Calculated properties

Within LDA against the same structure relaxed again, calcite LuBO3 (compare: structure) is found to have a relative energy ΔE_LDA with respect to the trial's reported lower-energy structure of 68 meV/atom.
Within LDA against the same structure relaxed again, YNiSi in Pnma (compare: structure) is found to have a relative energy ΔE_LDA with respect to the trial's reported lower-energy structure of -22 meV/atom.